r2SCAN on HSE06 geometries predicts that Ir at the Ti position (IrTi) in rutile titania (P4_2/mnm, #136) (charge +1, spin 1, about D2h symmetry, nucleus: Ti with 6 O at 1.88 to 2.05 Å, 3.61 Å from the atom with the most spin, mean of 4 alike) (remark: not checked against measurements) has a C_Q(⁴⁷Ti) of -18.3 MHz.